With ωB97M-V/SMD//B3LYP-D4, we obtain for aqueous-phase Ga(OH)F(H2O)-NHGa(OH)2(H2O) (before the bond indicated by the dash is attacked) a Ga(central)–N(leaving) Wiberg index of 0.52, an IAO atomic charge at the Ga centre of 1.42 e, an IAO atomic charge on the departing N atom of -0.96 e, an ε_HOMO of -10.938 eV and an energy of the lowest unoccupied molecular orbital (which may be diffuse) of 0.304 eV. With ωB97M-V/SMD//B3LYP-D4, we obtain for the second intermediate in the aqueous cleavage of the Ga-N bond of GaF2(H2O)-NHGa(OH)2(H2O) (a cluster model of GaN) by HF2⁻ (3 further explicit waters, etchant at 1 mol/L, a path on which the metal first binds the new group; at this point: with the bond whole and a new group other than water on the metal) a Ga(central)–N(leaving) Wiberg index of 0.49, an IAO atomic charge at the Ga centre of 1.42 e and an IAO atomic charge on the departing N atom of -0.95 e. Calculations on the first transition state in the aqueous cleavage of the Ga-N bond of Ga(NH2)2(NH3)-NHGa(NH2)2(NH3) (a cluster model of GaN) by H2O2 (keeping its O-O bond) (3 further explicit waters, etchant at 1 mol/L, a path on which the metal first binds the new group; at this point: Ga-O forms) with ωB97M-V/SMD//B3LYP-D4 yield a Ga(central)–N(leaving) Wiberg index of 0.54, an IAO atomic charge at the Ga centre of 1.19 e, an IAO atomic charge on the departing N atom of -0.91 e and a Wiberg index of the developing Ga···O bond of 0.15.